compound	symmetry	case	method	remark	result
isolated V⁰–Hg⁰ atom pair	-	lowest electronic state obtained, classical binary collision, repulsive part of the potential only, mercury on vanadium at rest, incident energy in the lab frame	scalar-relativistic r²SCAN	not checked against measurements	nuclear stopping cross section (at 494 eV) 736 eV Å²; nuclear stopping cross section (at 1481 eV) 1370 eV Å²; nuclear stopping cross section (at 4938 eV) 2550 eV Å²; nuclear stopping cross section (at 14813 eV) 4140 eV Å²
amorphous InGaZnO4	-	O atom (bonded to 3 In and 1 Ga; 2.68 Å from the defect) at an O vacancy holding one H (charge -1; as H on metal; the missing O was bonded to 1 In and 3 Ga; nearest metals Ga at 2.0 Å, Ga at 2.2 Å, Ga at 2.5 Å, In at 2.5 Å and In at 2.9 Å)	r2SCAN meta-GGA	not checked against measurements; a learned potential made the glass; metals trap two of the electrons, and in HSE06 such forms are almost never as stable as charge +1; without the cell's charged background, about 0.2 eV higher per unit of positive charge; with the core hole its sign may differ	initial-state O 1s binding-energy shift (relative to its element's mean in the defect-free film) -0.14 eV; initial-state O 1s binding-energy shift (relative to the same atom without the defect) -0.23 eV
net reaction Ti(C6H6)2(g) + Si2H6(g) = TiSi2(s) + 2C6H6(g) + 3H2(g)	-	-	optB88-vdW//rev-vdW-DF2	this method missed its lab check, putting depositions too far uphill	electronic reaction energy -1.78 eV; reaction free energy with each gas at 1 bar (200 °C) -3.41 eV; reaction free energy with each gas at 1 bar (300 °C) -3.73 eV; reaction free energy with each gas at 1 bar (400 °C) -4.05 eV
gas-phase reaction ZnCl(NEtMe) → Zn(NEtMe) + Cl	-	-	ωB97M(2)//PBE0-D3(BJ)	-	bond dissociation enthalpy at 298 K 450.4 kJ/mol
alpha-quartz SiO2	P3221	Nb on Si's site, charge -1, spin 1, about C2 symmetry, nucleus: O with 2 Si at 1.60 to 1.63 Å, 3.52 Å from the atom with the most spin, mean of 2 alike	r²SCAN on HSE06 geometries	in a test radical the isotropic part was over 25% off the all-electron value	isotropic ¹⁷O hyperfine coupling a -4.46 MHz; axial ¹⁷O hyperfine coupling b (A∥ = a + 2b) -0.37 MHz
zirconium trialuminide	I4/mmm, No. 139	V_Al-V_Zr divacancy, D0₂₃ structure	r²SCAN + transition-state theory with r²SCAN vibrations	this method missed its lab check on diffusion in compounds; a lower path may exist	log10 of the defect's own diffusion coefficient in cm²/s at 300 °C (along c) -25.8
chlorinated (0001) surface of α-Al2O3 bearing 5.1 terminal chlorine atoms and 5.1 bridging OH groups per square nanometer	-	etch step *AlCl + *O + HF(g) + H2O(g) → *AlCl-F + *O-H + H2O(g) (HF splitting its H-F bond over AlCl and O, with H2O as the proton's relay), 1.37 nm² slab model	RPBE//r²SCAN+rVV10	not checked against measurements; a barrierless path may exist; a higher saddle may lie on the way; the saddle covers only a later part of the step	activation barrier (from the start of the path) 0.82 eV; transition-state energy (relative to the separated reactants) 0.18 eV; overall barrier (largest rise from any state to a later one, desorption included) 0.82 eV
[CeF(H2O)7]²⁺ complex in water	-	distorted dodecahedral, doublet	B3LYP-D4/C-PCM with no outer waters	-	O-H bond length of the most positive H 0.971 Å; zero-point energy 432.6 kJ/mol; coordination number of Ce 8
isolated slab with 6 metal-atom layers built from bulk ferroelectric Pca21 ZrO2 in the (001) orientation	-	polar axis c, 1×2 cell, with 2 × (OH⁻ added on the positive face and H⁺ added on the negative face), doped with 1 Al for Zr and 1 interstitial H per 53 Å² cell, dopants in the outermost cation layer at the polarization's negative face	r²SCAN on r²SCAN+rVV10 geometries	not checked against measurements; sensitive to the arrangement of H	change on doping in the vacuum-level step (polarization's positive face minus polarization's negative face) -1.42 eV
isolated Sc⁰–Mn⁰ atom pair	-	different orbitals for different spins, lowest state found	scalar-relativistic r²SCAN	-	net number of unpaired spins (0.2 Å apart) 2; net number of unpaired spins (0.25 Å apart) 2; net number of unpaired spins (0.3 Å apart) 2; net number of unpaired spins (0.35 Å apart) 2; net number of unpaired spins (0.4 Å apart) 2; net number of unpaired spins (0.45 Å apart) 2
H2 adsorbed on bare AlN(10-10)	-	coverage 1.08 per nm², intact	r²SCAN+rVV10	at best metastable, as a reacted form is lower in r2SCAN+rVV10	net Bader charge on the adsorbate -0.05 e; vacuum level shift on adsorption -0.19 eV
Al3Hf	I4/mmm, No. 139	disorder due to antisite defects, tetragonal D022, degree of long-range order 0.00 on a scale from 0 for random to 1 for ordered	DFT (PBEsol)	a cell changed shape, which a film might not allow	density of states at the Fermi level 0.50 states/(eV atom); energy above the perfect crystal 0.226 eV/atom
isolated Ga⁰–Br⁰ atom pair	-	lowest electronic state found, relative to the separated-atom limit	scalar-relativistic ωB97M-V	not checked against measurements	interaction energy (2 Å apart) -3.233 eV
aqueous conversion of [MoCl(OH)4(H2O)]⁻ (distorted octahedral, triplet) to [MoCl(OH)4]⁻ (trigonal bipyramidal, triplet)	-	reaction balanced with liquid water	LC-ωPBE-D3(BJ)/SMD//B3LYP-D4 with no outer waters	not checked against measurements	standard Gibbs energy change at 25 °C -13.7 kJ/mol
amorphous phase of HfAl2O5	-	one H2O molecule, site of lowest insertion energy in one supercell, nearest atom of the unperturbed glass 2.26 Å from its center, tightest contact H–O 1.36 Å	r²SCAN on r²SCAN+rVV10 geometries	not checked against measurements; a learned potential made the glass; for the intact gas, which may also react with the glass	solution energy (from the free gas, negative if bound) -0.29 eV
one Ni atom on free-standing monolayer 1H-MoS2 with one S vacancy in the upper face	-	where it lands from below	r²SCAN+rVV10	-	Bader charge of Ni 0.42 e; Hirshfeld moment of Ni 0.00 μB; net spin moment 0 μB; shortest Ni-S distance 2.09 Å; shortest Ni-Mo distance 2.50 Å
clean (-111) facet of m-ZrO2	-	etch step CHF3(g) → CHF2 (on 1 O and 1 Zr) + F (on 2 Zr) (CHF3 breaking its C-F bond), A = 1.33 nm² per surface cell	r²SCAN+rVV10	-	zero-point correction to the adsorption energy before reaction 0.03 eV; zero-point correction to the reaction energy (from the separated reactants to the product) 0.01 eV
amorphous oxide with a metal composition of In:Ga:Zn = 2:1:2	-	H atom (neighbours In at 1.92 Å (which has 5 O), In at 2.01 Å (5 O); nearest O at 2.63 and 2.76 Å) at an O vacancy holding two H (charge +2; as one H on metal and a hydroxyl; the missing O was bonded to 2 In and 2 Zn; nearest metals In at 2.2 Å, In at 2.6 Å, Zn at 2.7 Å, Zn at 3.0 Å and In at 3.8 Å)	r2SCAN meta-GGA	such values missed their lab check, which had only other elements; a learned potential made the glass; the structure isn't a minimum in HSE06; the sign means little, as η is near 1	quadrupole coupling C_Q of ²H 0.029 MHz; field-gradient asymmetry η 0.99
CaRh2Ge2	I4/mmm, No. 139	-	r²SCAN+SOC	not checked against measurements	electron-phonon coupling constant λ 0.212; transport electron-phonon coupling constant λ_tr (along a) 0.222; transport electron-phonon coupling constant λ_tr (along c) 0.214; logarithmic average phonon energy ω_log 17.5 meV
vacancy-compensated layered hexagonal GaN (buckling fixed at zero, 6.25 cation% Be, 2.08% of N sites vacant)	-	stress-free, Ga45Be3N47 SQS supercell, one configuration	r²SCAN+rVV10	not checked against measurements	lattice constant a 3.286 Å; lattice constant c 4.671 Å
4H-SiC	P63mc	B on Si's site next to interstitial O, 4H polytype, charge -1, on the Si site with 4 C at 1.89 to 1.90 Å, atom: O with 1 C at 1.42 Å and 1 B at 1.43 Å, part of the defect	r2SCAN meta-GGA	-	Bader charge of O (ground state) -1.41 e
native oxide of tungsten, modeled as amorphous WO3 with 4.1 OH per nm²	-	methoxo(methyl)bis(methylcyclopentadienyl)hafnium adsorbed, cell footprint 1.46 nm², gas pressure set to 10 Pa	transition-state theory on optB88-vdW//r²SCAN+rVV10	not checked against measurements; one patch of a glass that a learned potential made	log10 of the equilibrium fractional coverage by the intact molecule, ignoring reactions (250 °C) -3.7
gas-phase dissociative electron attachment e⁻ + InH2(SMe) → InH(SMe) + H⁻	-	-	B2GP-PLYP-D3(BJ)//ωB97X-D3(BJ)	not checked against measurements	thermochemical threshold energy at 0 K 2.36 eV
alpha-silicon nitride	-	Mn_Si defect, 6c site, 4-fold coordinated by nitrogen, average site–N distance 1.74 Å	DD-RSH-CAM	this charge state isn't settled	distance from the Mn atom to its nearest neighbour, N (charge -1) 1.85 Å; displacement of the Mn atom from the lattice site (charge -1) 0.10 Å; distance from the Mn atom to its nearest neighbour, N (charge -2) 1.97 Å; displacement of the Mn atom from the lattice site (charge -2) 0.11 Å